DFT results

Compound	Symmetry	Case	Method	Result
Mg2BiAsO6	Cmcm	-	MACE-MPA-0 (machine-learned potential)	V/N 13.7 Å³/atom
Ba2TiSnO6	Fm-3m	at 6 gigapascals	CAM-B3LYP	calculated minimum direct band gap 8.094 eV
Ag2CdSnS4	Pm	+4.5% strain applied along the [100] axis	DFT-PBEsol	V/N 24.2 Å³/atom
SnTe2	R-3m	-	HSE06+D3(BJ)	V/N 29.4 Å³/atom